1. amorphous gallium-zinc oxide (1:5 Ga:Zn), O atom (bonded to 1 Ga and 3 Zn; 3.18 Å from the defect) at an O vacancy holding one H (charge -1; as H on metal; the missing O was bonded to 4 Zn; nearest metals Zn at 1.8 Å, Zn at 1.8 Å, Zn at 2.2 Å, Zn at 2.7 Å and Zn at 3.3 Å): HSE06 on r²SCAN geometries (remark: such values missed their lab check; a learned potential made the glass; metals trap two of the electrons, and in HSE06 such forms are almost never as stable as charge +1) oxygen-17 quadrupolar coupling C_Q 3.45 MHz
2. cyclo[C(CHC)CHCCHCHCH]* + O* → cyclo[C(CHC)CCCHCHCH]* + OH* on Ru(101̄1): harmonic transition-state theory on RPBE//rev-vdW-DF2 (remark: the barrier may be too low, as DFT didn't follow the whole path) log10 of the forward rate constant in s⁻¹ at 200 °C, per site at unit coverages -4.0, log10 of the forward rate constant in s⁻¹ at 300 °C, per site at unit coverages -1.0, log10 of the forward rate constant in s⁻¹ at 400 °C, per site at unit coverages 1.1, base-10 logarithm of the per-site reverse rate constant in s⁻¹ at 300 °C and unit coverages 2.4
3. gas-phase reaction TiCl3 → TiCl2 + Cl: a collision-limit estimate on PBE0-D3(BJ) (remark: not checked against measurements) log₁₀ of the upper-bound high-pressure-limit rate coefficient in s⁻¹ at 200 °C -31.0, log₁₀ of the upper-bound high-pressure-limit rate coefficient in s⁻¹ at 300 °C -22.7, log₁₀ of the upper-bound high-pressure-limit rate coefficient in s⁻¹ at 400 °C -16.8
4. GaN, yttrium-on-gallium substitution, charge-state-specific ground-state geometry: hybrid DFT (HSE06) (remark: not checked against measurements) lowest eigenvalue of the elastic dipole tensor in charge state 0 (positive for lattice expansion) 11.1 eV, intermediate principal elastic dipole component, charge 0 (sign convention: positive = expansive) 15.4 eV, P1 in the 0 charge state (elastic dipole principal values ordered P1 ≥ P2 ≥ P3, positive for dilatation of the crystal) 15.4 eV
5. amorphous form of InGaZnO₄, O atom (bonded to 2 Ga and 1 Zn; 3.63 Å from the defect) at an O vacancy holding one H (charge +1; as H on metal; the missing O was bonded to 1 In and 2 Zn; nearest metals Zn at 2.0 Å, In at 2.1 Å, Zn at 2.3 Å, Ga at 2.8 Å and Ga at 3.0 Å): DFT (r2SCAN) (remark: not checked against measurements; a learned potential made the glass; without the cell's charged background, about 0.2 eV higher per unit of positive charge; with the core hole its sign may differ) ΔEB(O 1s, initial state) with respect to the pristine-film O average 0.22 eV, initial-state oxygen 1s core-electron binding energy minus that of the same atom without the defect 0.10 eV
6. gas-phase reaction As(iPr)Cl2 → AsCl2 + iPr: a collision-limit estimate on ωB97M(2)//PBE0-D3(BJ) (remark: not checked against measurements) log₁₀ of the upper-bound high-pressure-limit rate coefficient in s⁻¹ at 200 °C -8.5, log₁₀ of the upper-bound high-pressure-limit rate coefficient in s⁻¹ at 300 °C -3.6, log₁₀ of the upper-bound high-pressure-limit rate coefficient in s⁻¹ at 400 °C -0.2
7. RuH₂(PF₃)₂* → RuH(PF₃)₂* + H* step on ruthenium/silicon-terminated CsCl-type RuSi(110): r²SCAN+rVV10//rev-vdW-DF2 (remark: the same calculation in rev-vdW-DF2 missed its lab check) activation barrier relative to the adsorbed reactant 0.40 eV
8. solid C3H9B (SMILES CB(C)C), molecular crystal, space group C2/c, 4 formula units per primitive cell: rev-vdW-DF2 (remark: this method missed its lab check on differences between like compounds; the volume may be wrong, to judge by measurements; this functional's sublimation energies depend on the pseudopotentials) static-lattice sublimation energy 37.2 kJ/mol, Δ_subH at 298 K 31.9 kJ/mol, rigid-molecule static sublimation energy (in-crystal molecular geometry) 37.3 kJ/mol, ΔE_intra (crystal conformation → relaxed gas-phase conformation) -0.1 kJ/mol
9. TiN(100) (clean surface), N atom (bonded to 2 C and Si, and to Ti of the surface) of intact adsorbed SiMe3(NMe2), surface concentration Γ = 0.86 nm⁻²: r²SCAN ΔSCF on r²SCAN+rVV10 geometries (remark: not checked against measurements) initial-state contribution to the N 1s core-level shift relative to N bonded to 2 C and Si in gas-phase SiMe3(NMe2), with the work function of the adsorbate-free surface added 1.56 eV
10. WN in No. 221, manganese-on-tungsten substitution: DFT (r2SCAN) Bader charge on Mn 1.10 e, Mn magnetic moment 2.31 μ_B, relaxation volume ΔV_rel -3.7 Å^3, d_min(Mn-N) 2.01 angstrom
11. Si(111) with one Br bonded to every outermost Si atom, etch step (*Si)2SiBr2 + HBr(g) → (*Si)SiBr3 + *SiH (HBr breaking the Si-Si back bond; once the site has reacted with 1 HBr), 1.15 nm² surface cell: r²SCAN+rVV10 (remark: includes the strain of a crowded layer; other bonds change too) zero-point correction to ΔEr, infinitely separated reactants to product 0.05 eV
12. a-In–Ga–Zn–O with cation ratio In:Ga:Zn = 5:1:6, In atom (bonded to 6 O; to 7 O without the defect; 2.90 Å from the defect) at interstitial H (charge +1; as a hydroxyl; nearest metals Zn at 2.2 Å, Zn at 2.3 Å, Zn at 2.4 Å, In at 2.8 Å and In at 2.9 Å): LAK on r²SCAN geometries (remark: such values missed their lab check, which had only other elements; a learned potential made the glass) ¹¹⁵In nuclear quadrupole coupling constant (C_Q) -285 MHz